First-principles data

aluminum selenate (Al₂(SeO₄)₃) (#148) by evGW0 from r2SCAN => least direct gap by evGW0 7.73 eV
Hf₃SnO₈ (#3) by evGW0 from r2SCAN => least direct gap by evGW0 6.44 eV